| Compound | Space group | Case | Theory | Remark | Result |
|---|---|---|---|---|---|
| HfSiO4 | I41/amd | vacancy of O next to interstitial H, charge -1, C1 symmetry, local vibrational mode: the 2nd highest of 2 | RPBE at r2SCAN's lattice | may lie within the host's longitudinal optical band | mode frequency (harmonic) 1145 cm⁻¹ |
| an isolated pair of neutral Sn and Tl atoms | - | lowest electronic state found, relative to the separate atoms | scalar-relativistic MP2 | not checked against measurements | two-body interaction energy at 0.9 Å separation 546.3 eV; two-body interaction energy at 1 Å separation 348.8 eV; two-body interaction energy at 1.1 Å separation 224.6 eV |
| CH$_{3}$C(CH)N on Ni(111) | - | - | RPBE//rev-vdW-DF2 | the same calculation in rev-vdW-DF2 missed its lab check | E$_{f}$ [CH$_{4}$(g)/NH$_{3}$(g)/H$_{2}$(g) reference] 4.47 eV |
| β-Si3N4(0001) with 6.0 NH2 and 6.0 NH per nm² | - | band of the wag of NH2 bonded to Mo and Si (mixed with the twist of NH2 bonded to Mo and Si; one mode per cell) at the reacting site after the step Mo(CO)6 → Mo(CO)5* + CO, 1.5 nm² cell | rev-vdW-DF2 | such values missed their lab check in r2SCAN+rVV10; the product may have lower forms | harmonic normal-mode frequency 989 cm⁻¹ |
| P21/c-phase ZrO$_{2}$ with 6.25% of cation sites Y, 3.12% of cation sites Ge and 1.56% of O sites vacant to compensate charge | - | fully relaxed, single Zr$_{29}$Y$_{2}$GeO$_{63}$ SQS | HSE06 | not checked against measurements | calculated band gap E$_{g}$ (counting any defect levels) 5.30 eV |
| silicon-doped R3m InGaZnO$_{4}$ with a dopant concentration of 3.1×10²¹ cm⁻³ (25% of the gallium sites) | - | crystalline, Ga and Zn in distinct layers, ordered neutral dopants, lattice constants fixed at pristine r2SCAN values, SOC neglected | TASK on r2SCAN geometries | the same calculation in HSE06 missed its lab check | calculated band-gap change ΔE$_{g}$ for jellium electron doping of the pure host to the same carrier concentration -0.074 eV; optical bandgap increase of the undoped host with as many excess electrons in a homogeneous neutralizing background 1.866 eV; optical mass of the pristine host at the same free-electron density with compensating jellium 0.649 m0; unscreened plasma energy ħω_p of the undoped host at the same electron density in jellium 2.55 eV |
| dissociation of adsorbed AlH$_{2}$F into adsorbed AlHF and H on Rh(111) | - | - | harmonic transition-state theory on r2SCAN+rVV10//rev-vdW-DF2 | the same calculation in rev-vdW-DF2 missed its lab check on barriers; a bond is so stretched that an adsorbate may be little more than its pieces; the slab's lower magnetic state isn't used | log10(k$_{rev}$/s⁻¹) at 300 °C, per site at unit coverages 12.8 |
| amorphous HfO$_{2}$ film surface with an areal OH density of 6.7/nm² | - | full inhibitor layer of tris(dimethylamino)(methyl)silane (bound by SiMe(NMe2)3 + H* → SiC5H15N2* + C2H7N), A = 1.19 nm², θ = 1.7 molecules nm⁻² | HSE06-D3(BJ)//r2SCAN+rVV10 | r2SCAN+rVV10 missed its lab check on layers' densities and losses; one patch of a glass that a learned potential made; this layer may not form | average reaction energy per molecule -1.62 eV; adsorption reaction energy of the weakest-bound molecule in the layer (negative = exothermic) -1.64 eV |